Calculations on an O vacancy holding one H (charge 0; as H on metal; the missing O was bonded to 1 In, 1 Ga and 1 Zn; nearest metals In at 1.5 Å, Ga at 1.8 Å, Zn at 2.2 Å, Zn at 3.4 Å and Zn at 3.5 Å) in underdense amorphous InGaZnO4 of density 5.24 g/cm³ with HSE06 on r2SCAN geometries (remark: not checked against measurements; a learned potential made the glass; this form is never the stable one in HSE06) yield a square root of the second central moment of the full EPR spectrum due to In, Ga and H hyperfine interactions of 102.7 mT, a square root of the second central moment of the full EPR spectrum due to In, Ga and H hyperfine interactions without the nucleus contributing most of 59.3 mT and a PR_spin (fraction of cell, ≈170 atoms) of 0.045.
Calculations on an O vacancy with one H 2.4 Å away (charge 0; as H on metal; the missing O was bonded to 2 In and 2 Zn; the metals nearest to the vacant site are In at 1.8 Å, In at 2.0 Å, In at 2.5 Å, Zn at 2.5 Å and Zn at 2.8 Å) in amorphous mixed oxide of indium, gallium and zinc in the atomic proportions 5:1:6 with r2SCAN (remark: not checked against measurements; a learned potential made the glass; it may ionize in a larger cell; this form is never the stable one in HSE06) yield a square root of the second central moment of the full EPR spectrum due to In, Ga and H hyperfine interactions of 285.9 mT, a square root of the second central moment of the full EPR spectrum due to In, Ga and H hyperfine interactions without the nucleus contributing most of 82.0 mT and a PR_spin (fraction of cell, ≈160 atoms) of 0.073.